First-principles data

chromium bromide CrBr₂ in C2/m, #12 / rVV10 (remark: not the ground state) / minimum distance from Br to its nearest neighbors: 2.556 angstrom / distance from bromine to the furthest atom in its first coordination sphere: 2.556 angstrom